La2Bi4O9 (C2) / r2SCAN / ΔE<sub>f</sub> -2.09 eV/atom
half-Heusler LuNiBi / r²SCAN + spin-orbit coupling (remark: The undoped crystal's own electrons and holes change the coefficient by 10 μV/K or more up to 10¹⁹ per cm³ at 300 K, up to 10²⁰ at 600 K and up to 10²⁰ at 900 K, and the second set's often at heavier doping and lower temperature too. Those values, of which some even have their sign reversed, hang on the gap, and on giving electrons and holes the same relaxation time. HSE06 gives these bands a gap of 0.09 eV) / intrinsic carrier concentration n<sub>i</sub> at room temperature 2.3e+18 cm^-3 / intrinsic carrier concentration n<sub>i</sub> at T = 600 K 2.2e+19 cm^-3 / intrinsic carrier concentration n<sub>i</sub> at T = 900 K 6.1e+19 cm^-3
Ni2CoO2(BO3) (Pbam) / r²SCAN+U and HSE06 / band center of the strongest IR absorption 1226 cm^-1 / intensity of the strongest infrared line 1644 km/mol / IR intensity summed over all modes 6324 km/mol / ω<sub>LO</sub>,max 1364 cm^-1
Cs1 Na1 O3 Ti1 (Cmcm, orthorhombic), at a temperature of 600 K / r2SCAN / median mean free path (MFP) of heat-conducting phonons 4.6 nm / median group velocity of heat-carrying phonons 2.8 km s⁻¹ / median phonon lifetime (heat-carrying modes) 2.5 ps
Al2 Ge1 Ni1 O6 (R3, rhombohedral), at a temperature of 600 K / r²SCAN+U / κ<sub>lat</sub> (a axis) 8.5 W/(m K) / b-axis lattice thermal conductivity 8.5 W/(m K) / c-axis phonon thermal conductivity k<sub>ph</sub> 9.2 W/(m K)
Al1 La1 O6 Te1 (P-31c, trigonal) / r2SCAN (remark: without LO-TO splitting) / top zone-centre optical mode 779 cm^-1
Ca2 Cr1 O6 Zr1 (P2<sub>1</sub>/c, monoclinic) / r²SCAN+U and HSE06 / ω<sub>LO</sub>,max 784 cm^-1
Bi2 Cl9 Cs3 (P-3m1, trigonal) / r²SCAN+rVV10 / max. phonon frequency 294 cm^-1
ZnBe3O4 (I-42m), electrons / HSE06 + spin-orbit coupling / S (900 K, doping 1e+18 cm⁻³) -534 μV/K / S (900 K, doping 1e+19 cm⁻³) -337 μV/K / S (900 K, doping 1e+20 cm⁻³) -155 μV/K
Ca2 Co1 F6 (P2<sub>1</sub>/c, monoclinic) / HSE06 / electronic contribution to the dielectric constant 2.12 / refractive index 1.46 / linear birefringence 0.023 / reflectance in the transparent region below the gap 0.034 / α<sub>el</sub> 8.02 Å³ per formula unit
apatite-type Sr<sub>10</sub>(PO<sub>4</sub>)<sub>6</sub>S, negative charge carriers (e⁻) / r²SCAN + spin-orbit coupling / S (600 K, doping 1e+18 cm⁻³) -580 μV/K / S (600 K, doping 1e+19 cm⁻³) -383 μV/K / S (600 K, doping 1e+20 cm⁻³) -198 μV/K / S (600 K, doping 1e+21 cm⁻³) -52 μV/K
Al3 Pt2 (P-3m1, trigonal) / r2SCAN (remark: without LO-TO splitting) / top zone-centre optical mode 358 cm^-1